DFT results

According to r²SCAN, a (001) slab of Bi1 Li9 Sb2 in #71 (13.9 Å thin film) has an electron affinity (EA) of 2.63 eV.
According to rev-vdW-DF2, a freestanding sheet of boron monoselenide in #166 (4-layer slab) has an electron affinity (EA) of 3.24 eV.
According to HSE12, the (010) surface of BaZnO2 in Pna21 (11.0 Å film) has an electron affinity (EA) of 0.95 eV.
At the r²SCAN+D3(BJ) level, a sheet of VPt3S3Se5 in Cm (2 layers) (remark: doubtful) shows an electron affinity (EA) of 5.23 eV.
At the r²SCAN+D3(BJ)-ATM level, a (100) slab of Al2 As1 Ga1 Sb2 in #119 (4.2 Å thin film) shows an electron affinity (EA) of 3.65 eV.
According to GGA-PBEsol, a (010) slab of tellurium in #19 (8.5 Å thin film) has an electron affinity (EA) of 4.30 eV. Experiment gives Te (P3121) an electron affinity of 4.6 eV.
At the HSEsol level, a sheet of Ga6Te5Se in Cm (2 layers) (remark: doubtful) shows an electron affinity (EA) of 3.49 eV.
According to r²SCAN, a (100) slab of F6 Ra1 Sr2 in #139 (8.4 Å thin film) has an electron affinity (EA) of 0.63 eV.
At the HSEsol level, a (11-20) slab of Mg2 S1 Te4 Zn3 in #160 (8.6 Å thin film) shows an electron affinity (EA) of 3.13 eV.
At the GGA-PBEsol level, a (100) slab of Cu1 In1 Mg2 S4 in #121 (11.2 Å thin film) shows an electron affinity (EA) of 3.85 eV.
According to DFT-LDA, a (010) slab of Al1 Ga3 Se1 Te5 in #8 (8.3 Å thin film) has an electron affinity (EA) of 4.15 eV.
According to mBEEF, a (110) slab of Lu1 S3 Y1 in #63 (7.1 Å thin film) has an electron affinity (EA) of 3.97 eV.
At the HSE level, a (010) slab of Cd1 Te3 Zn2 in #44 (13.2 Å thin film) shows an electron affinity (EA) of 3.49 eV.
According to HSE, the (010) surface of BaCF in C2/m (6.5 Å film) has an electron affinity (EA) of 0.77 eV.
According to HSE, a (010) slab of Cd2 Mg1 S1 Te2 in #8 (11.0 Å thin film) has an electron affinity (EA) of 3.56 eV.
According to DFT-LDA, a sheet of Ge2ZrF8 in C2/m (3 layers) has an electron affinity (EA) of 2.96 eV.